Simulation summary

BaLaThCuAu$_{2}$Bi$_{4}$ [Cc] by r2SCAN+rVV10 → mass density 10.87 g/cm³, E$_{hull}$ (compound itself excluded from the hull) 23 meV per atom, cohesion energy 4.24 eV per atom
NaCa$_{2}$C$_{6}$S$_{2}$ [R3m] by PBEsol → net spin moment 0.00 μB/atom
GeTe$_{2}$Se$_{2}$S$_{6}$O$_{18}$F$_{6}$ [P$\bar{1}$] by HSE06+D3 → atomic volume 16.5 A^3/atom
Ga$_{5}$As$_{5}$H$_{5}$IBr$_{4}$ [Cm] by r2SCAN+rVV10 with independent particles and HSE06's gap, where absorption reaches 1 per μm → photon energy at which the absorption coefficient reaches 1 μm⁻¹ 1.87 eV
TiNb$_{4}$MoAl$_{2}$ [P$\bar{4}$m2] by r2SCAN → atomic volume 16.9 A^3/atom
CuHg$_{2}$AlTe$_{4}$ [Pmn2$_{1}$] by strained cells' levels (r2SCAN, without spin-orbit coupling) → conduction-band deformation potential 6.2 eV
NaTl$_{2}$BiF$_{6}$ [P2$_{1}$/c] by r2SCAN → net spin moment 0.00 μB/atom
LiIn2GaAs2Se2 [P-4m2], bands: hse06, direction: fastest, kelvin: 300, field: 100, length: 50 by ensemble Monte Carlo (on r2SCAN's valleys corrected by HSE06) → electron v$_{avg}$ from x = 0 to 50 nm under an applied field of 100 kV/cm 4.16 10⁷ cm/s, Monte Carlo electron mobility along the field 1700 cm²/Vs
Ba$_{8}$Bi$_{10}$O$_{27}$ [R$\bar{3}$] by r2SCAN → bulk modulus B 102 GPa
Mg$_{3}$Cu$_{8}$Sn [R3m] by r2SCAN → shear modulus 41 GPa, elastic modulus 110 GPa
TlIn$_{2}$Se$_{4}$ [Fd$\bar{3}$m] by r2SCAN → mass density 6.14 g/cm³, E$_{hull}$ (compound itself excluded from the hull) 85 meV per atom, cohesion energy 2.98 eV per atom, DOS at E$_{F}$ 0.26 per eV per atom
ordered Cd$_{0.5}$Zn$_{0.5}$O [P3m1] by HSE06 → calculated band gap 1.25 eV